Simulation summary

Within r²SCAN on r²SCAN+rVV10 geometries, a free-standing (210) film of 8 cation layers cut from antipolar orthorhombic (Pbca) ZrO2 (indexed on a 10.1 × 5.3 × 5.1 Å cell, with 3 H2O taken up on each face per 74 Å² cell) (remark: not checked against measurements; sensitive to the arrangement of H) is found to have a magnitude of the vacuum-level offset between the two faces of 0.01 eV.
Within HSE06 on r²SCAN+rVV10 geometries, a free-standing (110) slab of tetragonal (P42/nmc) HfO$_{2}$ with 8 cation layers (hkl relative to a 3.6 Å × 3.6 Å × 5.2 Å cell, unpassivated) (remark: not checked against measurements; it may have no barrier to the lower form; only metastable) is found to have a magnitude of the vacuum-level offset between the two faces of 0.08 eV.
Within PBEsol on r²SCAN+rVV10 geometries, the 5-cation-layer CeO$_{2}$(111) slab (fluorite, Fm-3m) in vacuum (after adsorption of 3 HCl per 51 Å² on each of the two surfaces) (remark: not checked against measurements; sensitive to the arrangement of H) is found to have a magnitude of the vacuum-level offset between the two faces of 0.00 eV.
Within LDA on r²SCAN+rVV10 geometries, a free-standing (112) slab of tetragonal (P42/nmc) Hf$_{0.5}$Zr$_{0.5}$O$_{2}$ with 8 cation layers (hkl relative to a 3.6 Å × 3.6 Å × 5.2 Å cell, alternating Hf and Zr cation planes, each surface covered with 1 NH$_{3}$ per 37 Å² cell) (remark: not checked against measurements; it may have no barrier to the lower form; sensitive to the arrangement of H; only metastable) is found to have a magnitude of the vacuum-level offset between the two faces of 0.16 eV.
Within r²SCAN+rVV10, an unsupported (110) thin film of I41/amd anatase TiO$_{2}$ with a thickness of 12 metal-atom layers (after adsorption of 1 HF per 25 Å² on each of the two surfaces) (remark: not checked against measurements; sensitive to the arrangement of H) is found to have a magnitude of the vacuum-level offset between the two faces of 0.01 eV and a shift in bulk-based ionization potential from the bare-slab value (averaged over both surfaces) of 1.93 eV.